Calculated properties

We ran SevenNet-0 (machine-learned potential) on hexagonal Zr4InO2Se (P-6m2) (remark: without LO-TO splitting) and found that its highest Γ-point phonon frequency is 413 cm⁻¹.

When tetragonal Ti3CuZn2 (P4/mmm) is calculated with r2SCAN+rVV10, the density of states N(E) averaged over approximately EF ± 0.2 eV is 0.635 states/eV per atom, the DOS spin polarization near EF is 5.98 % and the largest single-site spin moment (m_max) is 0.791 Bohr magnetons.

We ran DFT-LDA on ScNiCu (Cmcm) and found that its theoretical band gap is 0.00 eV.

When monoclinic MoP2 (C2/m) ((001) in-plane biaxial strain of +3%) is calculated with PET-OMat-S (machine-learned potential), the strain energy Es is 20.60 meV/atom and the mean in-plane stress (negative in compression) is 7.165 GPa.